Computed values

r²SCAN run on CrNbN (space group P4/nmm), (001) surface, ending in N over Nb finished: surface energy per unit area = 1.18 J/m2
r²SCAN run on K2CuCl4·2H2O (space group P42/mnm), (100) surface, ending in 2 Cl over 2 H finished: surface energy per unit area = 0.19 J/m2
r2SCAN+U run on (100) orthorhombic gallium ferrite surface, top layer 3 O, then Fe₂Ga₂O₃ finished: surface energy per unit area = 1.73 J/m2
r²SCAN run on Ti3Al4C6 (space group R-3m), (10-11) surface, ending in C over Ti and Al finished: surface energy per unit area = 2.37 J/m2
r²SCAN run on (101) CaCo₂Si₂ surface (space group I4/mmm, tetragonal), top layer Si, then Co finished: surface energy per unit area = 1.99 J/m2
r2SCAN+rVV10 run on (10-2) Cu(O₂)F₃ surface (space group P2/m, monoclinic), top layer half a plane of Cu, then OF finished: surface energy per unit area = 0.41 J/m2
r²SCAN run on Y2Co3Al9 (space group Cmcm), (110) surface, ending in Al over YCo2Al5 finished: surface energy per unit area = 1.68 J/m2
r²SCAN run on Mn₂As (dimanganese arsenide) (space group P4/nmm, tetragonal), (100) surface plane, top layer Mn₂As, then Mn₂As finished: surface energy per unit area = 1.06 J/m2
r²SCAN run on (100) U₃Fe₄Ge₄ surface (space group Immm, orthorhombic), top layer U₃Fe₄Ge₄, then U₃Fe₄Ge₄ finished: surface energy per unit area = 1.65 J/m2
r²SCAN run on (101) PtS-type platinum(II) oxide surface, top layer O, then 2 Pt finished: surface energy per unit area = 1.15 J/m2
r²SCAN run on (101) Y₄CN surface (space group Imma, orthorhombic), top layer half a plane of N, then 3 Y finished: surface energy per unit area = 1.23 J/m2
r²SCAN run on α-C2SH (Ca₂SiO₃(OH)₂), (010) surface plane, top layer CaO₂, then CaO finished: surface energy per unit area = 0.95 J/m2
r²SCAN run on (001) CaAsO₃ surface (space group P-1, triclinic), top layer AsO₂, then As finished: surface energy per unit area = 0.60 J/m2
r²SCAN run on (111) Rh₂ZnGe surface (space group Fm-3m, cubic), top layer half a plane of Zn, then Rh finished: surface energy per unit area = 1.49 J/m2
r²SCAN run on (001) Li₅NbO₅ surface (space group C2/m, monoclinic), top layer half a plane of Li, then Li and O finished: surface energy per unit area = 0.77 J/m2
r²SCAN run on (103) Pr₆N₃S₄Br surface (space group Pnma, orthorhombic), top layer Br (out of SBr), then PrS, PrBr, S, S (out of SBr) and S finished: surface energy per unit area = 0.78 J/m2
r²SCAN run on (10-14) BaGa₂O(BO₃)₂ surface (space group R32, rhombohedral), top layer O, then Ga, O and O finished: surface energy per unit area = 0.64 J/m2
r2SCAN+rVV10 run on Na3GeTe3 (space group P21/c), (100) surface, ending in Na over Te finished: surface energy per unit area = 0.31 J/m2
r²SCAN run on (0001) ZrAuZn₄ surface (space group P6/mmm, hexagonal), top layer half a plane of Au, then 2 Zn finished: surface energy per unit area = 1.08 J/m2
r²SCAN run on (001) ZrCrP surface (space group Pnma, orthorhombic), top layer Zr, then P finished: surface energy per unit area = 2.15 J/m2
r2SCAN+rVV10 run on (010) CuSiF₆·4H₂O surface (space group P2₁/c, monoclinic), top layer H, then H and O finished: surface energy per unit area = 0.31 J/m2
r²SCAN run on Pd₂OCl₂ (palladium(II) oxychloride) (space group I4₁/amd, tetragonal), (101) surface plane, top layer half a plane of Pd, then Cl finished: surface energy per unit area = 0.66 J/m2
r2SCAN+rVV10 run on (100) NaCl-type lanthanum monotelluride surface, top layer LaTe, then LaTe finished: surface energy per unit area = 0.57 J/m2
r2SCAN+rVV10 run on C2H5AgN2O5 (space group P21/c), (100) surface, ending in H (out of CH2) over H, H, C, N, O, CH (out of CH2) and H finished: surface energy per unit area = 0.50 J/m2
r²SCAN run on (10-10) Y₃Mg₃Ir₂Pd surface (space group P-62m, hexagonal), top layer Y, then Ir finished: surface energy per unit area = 1.25 J/m2
r2SCAN+rVV10 run on (10-14) Ca₄MgSe₅ surface (space group R-3m, rhombohedral), top layer Se (out of CaSe), then Ca (out of CaSe), Se (out of CaSe), Ca (out of CaSe) and MgSe finished: surface energy per unit area = 0.81 J/m2
r2SCAN+rVV10 run on (001) Sb₂S₆O₂₁ surface (space group P-1, triclinic), top layer O, then O and S finished: surface energy per unit area = 0.18 J/m2
r2SCAN+rVV10 run on (102) CdBeTe₂ surface (space group I-42d, tetragonal), top layer Te, then Cd₂Be₂Te₂ finished: surface energy per unit area = 0.45 J/m2
r2SCAN+rVV10 run on (10-10) CaAgBi surface (space group P6₃mc, hexagonal), top layer AgBi, then 2 Ca finished: surface energy per unit area = 1.01 J/m2
r²SCAN run on (021) La₂Ir₃Ge₅ surface (space group Ibam, orthorhombic), top layer La₂Ir₃Ge₅, then La₂Ir₃Ge₅ finished: surface energy per unit area = 1.28 J/m2
r²SCAN run on (110) Ni₂ZrAl surface (space group Fm-3m, cubic), top layer Ni₂ZrAl, then Ni₂ZrAl finished: surface energy per unit area = 1.76 J/m2
r²SCAN run on (010) Ag₂PdSnF₈ surface (space group P-1, triclinic), top layer Ag, then F finished: surface energy per unit area = 0.28 J/m2